Computed values

Task: estimate the rev-vdW-DF2 result for the band of the umbrella of CH3 bonded to C (one mode per cell) at the reacting site after the step N-H* + Si(nPr)Cl3 → N-Si(nPr)Cl2* + HCl on β-Si3N4(0001) covered with NH2 (6.0 nm⁻²) and NH (6.0 nm⁻²) (1.5 nm² supercell) (remark: not checked against measurements; the product may have lower forms).
Answer: IR intensity per cell from the dynamic dipole normal to the surface 2.1 km/mol